Simulation summary

Task: estimate the r²SCAN result for an In atom (bonded to 5 O; to 6 O without the defect; 2.37 Å from the defect) at an O vacancy holding one H (charge +1; as H on metal; the missing O was bonded to 2 In, 1 Ga and 1 Zn; nearest metals Ga at 2.0 Å, In at 2.3 Å, Zn at 2.3 Å, In at 2.4 Å and Zn at 3.3 Å) in a-InGaZnO₄ (remark: not checked against measurements; a learned potential made the glass; without the cell's charged background, about 0.2 eV higher per unit of positive charge; with the core hole its sign may differ).
Answer: initial-state In 1s binding energy relative to the average for indium in the defect-free film 0.83 eV and In 1s binding energy shift without final-state effects, relative to the same atom in the absence of the defect 0.45 eV

Q: What does r2SCAN+rVV10 give for the reaction SnH4(g) + H* → SnH3* + H2(g) (exchange with a surface group; the molecule's Sn atom gives one of its own H atoms to the leaving group, and takes the surface's) at a surface Si atom on H-terminated Si(110) (slab model with a 1.25 nm² lateral cell)?
A: The Sn-Si bond length of the newly formed bond in the product is 2.59 Å and the Sn-H bond length of the newly formed bond in the product is 1.72 Å.

Task: estimate the optB88-vdW//rev-vdW-DF2 result for the surface reaction CH₃CH₂C(O)CHCCHCH* + O* ⟶ CH₃CH₂C(O)CHCCHC* + OH* on the Ir(211) slab (remark: not checked against measurements).
Answer: ΔE_rxn (species adsorbed separately) 0.11 eV

Task: estimate the LAK result for LaPdCd₂ (space group No. 63) (r²SCAN geometry, a < c < b setting).
Answer: G/A (ballistic) across (001) 0.297 ×10¹⁵ S/m², G/A (ballistic) across (100) 0.441 ×10¹⁵ S/m², G/A (ballistic) across (010) 0.209 ×10¹⁵ S/m², G/A (ballistic) across (110) 0.420 ×10¹⁵ S/m², G/A (ballistic) across (101) 0.418 ×10¹⁵ S/m² and G/A (ballistic) across (011) 0.276 ×10¹⁵ S/m²

Task: estimate the rev-vdW-DF2//r2SCAN+rVV10 result for the reaction I(g) → I(surface) on initially clean NiAl(110) after adsorption of 1.1 I atoms per nm² (periodic surface cell, 0.92 nm² in area) (remark: r2SCAN+rVV10 missed its lab check).
Answer: average ΔE of reaction over the coverage range from zero to the present coverage -2.69 eV

Task: estimate the optB88-vdW//r2SCAN+rVV10 result for H2 adsorbed on MoF₆-treated amorphous HfO₂ (6.7 OH/nm², bearing MoF₅* and F*, with one O transferred from the surface to Mo in the optimized geometry) (1.19 nm² of surface per supercell) (remark: not checked against measurements; one patch of a glass that a learned potential made; the precursor's own reaction is doubtful).
Answer: molecular ΔE_ads (negative for binding) -0.09 eV

Q: What does DD-r2SCAN + one-dimensional multiphonon theory with HSE06 coupling give for Ga on Si's site next to a vacancy of Si in zinc-blende SiGe (space group F-43m) (an ordered alloy, net spin 1 μB at charge -2 and 0 μB at charge -3) (remark: the same atoms are lower as another defect; the pair isn't bound at some charges; such values missed their lab check badly, and real capture can be far faster)?
A: The direct non-radiative multiphonon capture cross-section for electrons at 300 K, defect initially in charge state -2 is 1.6e-18 cm².

Task: estimate the PBEsol on HSE06 geometries result for the complex formed by an Al-for-Si substitution and an interstitial H atom (Al_Si–Hᵢ) in 4H-silicon carbide (space group No. 186) (4H polytype, charge -1, spin 1/2, on the quasi-cubic site of Si, about Cs symmetry, nucleus: Si with 4 C at 1.89 to 1.91 Å and 1 H at 2.02 Å, 2.02 Å from the atom with the most spin) (remark: this charge is never the stable one; the isotropic part lacks core polarization).
Answer: isotropic HFCC of ²⁹Si -36.5 MHz and anisotropic ²⁹Si hyperfine constant b (A∥ = a + 2b) 0.20 MHz

Task: estimate the ωB97M-V//r2SCAN+rVV10 result for the reaction Al(CH3)2* + F* → Al vacancy + AlF(CH3)2(g) at a top Al atom (originally bonded to 5 F) on α-AlF3(11-20) (1.39 nm² cell) (remark: not checked against measurements; a state may be metastable).
Answer: etch product desorption energy 2.60 eV

Task: estimate the transition-state theory with Eckart tunneling on r2SCAN-D4//ωB97X-D3(BJ) result for the metathesis reaction MoBr₄ + SiH₂Cl₂ → MoBr₃Cl + SiH₂BrCl in the gas phase (remark: not checked against measurements).
Answer: log10 of the bimolecular rate constant in cm³/(molecule·s) at 100 °C (high-pressure limit) -26.3, log10 of the bimolecular rate constant in cm³/(molecule·s) at 200 °C (high-pressure limit) -23.7, log10 of the bimolecular rate constant in cm³/(molecule·s) at 300 °C (high-pressure limit) -22.1 and log10 of the bimolecular rate constant in cm³/(molecule·s) at 400 °C (high-pressure limit) -20.9

Task: estimate the rev-vdW-DF2 result for Pt(111) with one top-layer Pt atom replaced by Mo.
Answer: Mo z-coordinate relative to the top atoms of the clean slab (positive towards vacuum) -0.18 Å, Mo off-centering distance 0.18 Å, Mo–Pt NN distance 2.63 Å, atoms-in-molecules (AIM) charge of molybdenum 1.16 e and maximal displacement magnitude among host atoms 0.07 Å

Task: estimate the DD-PBE0 result for N on O's site in amorphous In-Ga oxide (In:Ga = 3:1) (at an O site originally bonded to Ga at 1.81 Å, Ga at 1.99 Å, In at 2.10 Å, Fermi level at the conduction band minimum, against ½N2 and ½O2) (remark: a learned potential made the glass; not checked against measurements, and a related check on crystals missed; one site in one model).
Answer: formation energy in charge state +1 4.92 eV

Q: What does r²SCAN give for Zn at the (10-11)[1-210] symmetric tilt grain boundary in hcp Ru (one solute atom per 0.66 nm²) (remark: not checked against measurements)?
A: The E_seg^FS (substitutional site in bulk Ru → most stable site on either fracture surface, negative = bound) is -1.47 eV.

Task: estimate the PBEsol on HSE06 geometries result for the complex formed by a N-for-O substitution and a Sn-for-Si substitution (N_O–Sn_Si) in low quartz (silicon dioxide) (charge 0, spin 1/2, about C1 symmetry, nucleus: O with 2 Si at 1.61 Å, 3.01 Å from the atom with the most spin).
Answer: isotropic hyperfine parameter a for ¹⁷O -2.59 MHz, anisotropic part b of the ¹⁷O hyperfine interaction (A∥ = a_iso + 2b) -1.56 MHz, ¹⁷O quadrupole coupling constant -5.27 MHz and spin density integrated over the atom's Voronoi cell 0.009 electrons

Task: estimate the transition-state theory on HSE06-D3(BJ)//r2SCAN+rVV10 result for the reaction O-H* + MoCl5 → O-MoCl4* + HCl at a full inhibitor layer of acetylacetone (enol) (bound by Hacac + OH* → C5H7O2* + H2O; 3.6 per nm²) on amorphous Al2O3 with 7.2 OH per nm² (1.11 nm² cell, gas at 10 Pa) (remark: not checked against measurements; a surface atom is drawn up, over an unknown barrier; an unconfirmed saddle; one patch of a glass that a learned potential made; the adsorbed precursor is ionized, so this holds only at about one per cell; the slab has a lower form; with estimated vibrations).
Answer: Arrhenius activation energy at 400 °C, relative to the adsorbed state 2.00 eV and log10[k(400 °C)/s⁻¹] for the adsorbed precursor state reacting -4.7

Task: estimate the r2SCAN+rVV10 result for P21/c HfO₂ with 3.12% of the cations replaced by Ba, charge-balanced by O vacancies at 1.56% site concentration (on a (111) polar-phase template at -2% epitaxial strain, in its own energetically favored orientation, one Hf₃₁BaO₆₃ quasirandom configuration) (remark: the monoclinic phase is strongly distorted).
Answer: effective CN of Ba 6.3, mean bond distance of Ba to its bonded neighbours 2.560 Å, effective CN of Hf 6.3, mean bond distance of Hf to its bonded neighbours 2.107 Å, effective CN of O 3.2 and mean bond distance of O to its bonded neighbours 2.111 Å

Task: estimate the B3LYP-D4/C-PCM result for transition state 1 of the Si(OH)₃-NHSi(CH₃)₃ + OH⁻ reaction in water (Si–N scission, cluster model of SiCN) (3 further explicit waters, etchant at 1 mol/L, associative path; at this point: Si-O forms).
Answer: Si–N distance to the leaving group 1.724 Å, modulus of the imaginary frequency ωi 192 1/cm, length of the forming Si–O bond 2.373 Å and bond angle between the attacking and departing groups 81 degrees

Q: What does r2SCAN+rVV10 give for PH₃(ads) on clean Ti(0001) (coverage 0.84 per nm², reacted: split into P (on Ti) and 3 × H (on Ti), 3 P-H bonds opened) (remark: the slab's magnetism is unchecked; the slab's magnetism is probably much exaggerated; some Bader basins are ill defined)?
A: The net atomic (Bader) charge on the original adsorbate atoms is -3.57 e.

Q: What does r2SCAN+rVV10 give for Be-doped rock-salt MgO (2 Be replacing Mg in 16 formula units) (one quasi-random arrangement, film strained -2% biaxially in the (001) plane, P1 structure) (remark: not checked against measurements)?
A: The effective coordination number (ECN) of magnesium is 5.9, the max. Mg displacement from ideal site is 0.11 Å and the max. O displacement from ideal site is 0.18 Å.

Q: What does PBE0-D3(BJ)//ωB97X-D3(BJ) give for the gas-phase dissociative electron attachment e⁻ + In(SiMe3)Cl2 → InCl2 + SiMe3⁻ (remark: not checked against measurements)?
A: The thermochemical onset at 0 K is 2.04 eV.

Task: estimate the rev-vdW-DF2 on r2SCAN+rVV10 geometries result for one Pb atom on free-standing monolayer 1H-WSe2 with two Se vacancies, one in each face and as close as they can be (remark: the same calculation in r2SCAN+rVV10 missed its lab check).
Answer: depth of the deepest binding site below the free-atom energy (positive if bound) 2.70 eV, energy of the transition state for crossing the sheet, with the free atom as zero 0.92 eV, ΔE at the most stable site, relative to an adatom on the defect-free sheet -1.76 eV and energy relative to an adatom on the pristine sheet at the transition state for passing through 1.86 eV

Q: What does r²SCAN give for an O atom (bonded to 2 In, 1 Ga and 1 Zn at 1.84 to 2.34 Å) in amorphous In-Ga-Zn oxide (In:Ga:Zn = 2:2:1) (defect-free, quenched sample 1) (remark: such values missed their lab check; a learned potential made the glass)?
A: The ¹⁷O NMR quadrupolar coupling parameter C_Q is 3.39 MHz and the ηQ is 0.67.

Task: estimate the HSE06 (partly with r2SCAN force constants) + T-matrix and Boltzmann transport result for Mn on Si's site in beta-Si3N4 (space group P63/m) (charge -2, 5 unpaired electrons, no free-carrier scattering, 1e20 defects/cm³, averaged over directions) (remark: the same calculation in r2SCAN missed its lab check on dopants that give free carriers; the defect's scattering is probably a little low; leaves out scattering by the defect's spin or reorientation; may not be converged in the phonon mesh; this method makes the pure crystal's conductivity far too high).
Answer: defect-induced thermal resistivity at 300 K 8.7 m K/kW

Q: What does scalar-relativistic r2SCAN give for an isolated pair of neutral Ne and Tl atoms (lowest electronic state found, spin-unrestricted)?
A: The net unpaired electron count at an internuclear distance of 0.6 Å is 1, the net unpaired electron count at an internuclear distance of 0.7 Å is 1, the net unpaired electron count at an internuclear distance of 0.8 Å is 1, the net unpaired electron count at an internuclear distance of 0.9 Å is 3, the net unpaired electron count at an internuclear distance of 1 Å is 3 and the net unpaired electron count at an internuclear distance of 1.1 Å is 3.

Task: estimate the r2SCAN+rVV10//rev-vdW-DF2 result for the reaction Al(C2H5)* + H* → Al* + C2H6* on Al/Ir-terminated IrAl(110) (remark: the same calculation in rev-vdW-DF2 missed its lab check).
Answer: activation energy relative to the separately adsorbed reactants 1.90 eV

Q: What does ωB97M-V//ωB97X-D3(BJ) give for gaseous AgCl(PH3) (name: chloro(phosphine)silver)?
A: The E(cation, optimized) − E(cation, neutral geometry) is -0.10 eV and the E(anion, optimized) − E(anion, neutral geometry) is -0.12 eV.

Q: What does LAK on r2SCAN geometries give for a Ga atom (bonded to 4 O; 3.38 Å from the defect) at interstitial H (charge +1; as a hydroxyl; nearest metals Ga at 2.4 Å, Zn at 2.5 Å, Ga at 2.9 Å, In at 3.0 Å and In at 3.0 Å) in amorphous In-Ga-Zn oxide (In:Ga:Zn = 1:3:2) (remark: such values missed their lab check; a learned potential made the glass)?
A: The ⁷¹Ga quadrupole coupling C_Q (eQV_zz/h) is -12.6 MHz.

Q: What does r2SCAN+rVV10 give for the band of the in-plane vibration of H bonded to three W (mixed with the up-and-down vibration of H bonded to three W; the higher in wavenumber of 2 such; one mode per cell) at the reacting site before the step Cl* + H* → HCl (earlier: HCl dissociates at a bond to H) on bare (110)-oriented W (computational cell 1.1 nm² in area) (remark: such values missed their lab check in r2SCAN+rVV10)?
A: The wave number (harmonic) is 901 1/cm and the harmonic freq. (deuterated, H → D) is 638 1/cm.

Task: estimate the r2SCAN ΔSCF on r2SCAN+rVV10 geometries result for a Mg atom (bonded to 2 C, and to 4 Mo of the surface) of intact adsorbed MgCp2 on adsorbate-free Mo (110) facet (surface coverage 0.89 nm⁻²) (remark: its lab check passed, but had no case like this; partly dissociated, with a bond stretched by over 18%; its calibration, in a metal, may not carry over).
Answer: Mg 2p3/2 binding energy (referenced to the Fermi level, calibrated to one measured line) 49.76 eV

Q: What does PBEsol + transition-state theory with r2SCAN vibrations give for the Re self-interstitial (Reᵢ) in Re₂Al (space group No. 139) (remark: the same calculation in r2SCAN missed its lab check on diffusion in compounds; a lower path may exist)?
A: The log10 of the defect diffusion coefficient along the c axis in cm²/s at 300 °C is -7.7.

Q: What does LAK on r2SCAN geometries give for a Ga atom (bonded to 4 O; 2.00 Å from the defect) at an O vacancy (charge +2; the missing O was bonded to 3 Ga; nearest metals Ga at 2.0 Å, Ga at 2.1 Å, Ga at 2.2 Å, Ga at 2.9 Å and Ga at 3.5 Å) in a-InGaZnO (In:Ga:Zn = 1:4:1) (remark: such values missed their lab check; a learned potential made the glass; includes a lasting rearrangement of the glass)?
A: The ⁷¹Ga quadrupole coupling C_Q (eQV_zz/h) is 25.6 MHz.

Task: estimate the r²SCAN result for tungsten disilicide (space group No. 139).
Answer: clamped-ion bulk modulus under uniform strain 238 GPa